orthorhombic Ca5Ge2MgO2 in Imm2, No. 44 by SG4 (remark: doubtful: the cell and its end members may not have kept one structure) -> energy of mixing from Ca3GeO and Mg3GeO in the Imma structure 11.90 meV/atom